RuPt3 (space group Pm-3m)
functional: HISS+SOC
DOS near E_F (about ±0.2 eV): 0.814 states/eV per atom
mean Fermi velocity ⟨v_F⟩: 4.258 10⁵ m/s

GaBNAs (space group P-6m2, no. 187), at 0.5 GPa
functional: MACE-MPA-0+D3(BJ) (machine-learned potential)
remark: doubtful: it relaxed to a cell whose proportions differ from the given one's by over 8%
average volume per atom: 15 Å³ per atom

ordered InP0.4Sb0.6 (space group R3m, no. 160)
functional: r2SCAN meta-GGA
calculated density: 5.312 g/cm^3
average nearest-neighbor distance: 2.670 angstrom
unit cell dimension a: 4.452 angstrom
unit-cell parameter c: 54.71 angstrom
mean bond length between the In site and its 4 nearest neighbours: 2.732 angstrom

CaMgSeS (space group Amm2, no. 38), -1.2% axial strain in the [010] direction
functional: rSCAN
strain energy: 0.774 meV per atom
uniaxial stress (tension positive): -0.819 GPa

Au3Ag4 (space group Immm), +2.4% uniaxial strain along [010]
functional: EAM (force field)
lowest ω_opt(Γ) (< 0 if imaginary): 31.71 cm⁻¹

InB4P3As2 (space group I-4m2, no. 119)
functional: HSE06 hybrid DFT
calculated E_g: 0.0 eV

Pd5Pb7 (space group I4mm, no. 107)
functional: SevenNet-l3i5 (machine-learned potential)
B_0: 74 GPa

PbZn4SeTe4 (space group R3m, no. 160)
functional: DFT-LDA
effective mass of electrons: 0.69 m_e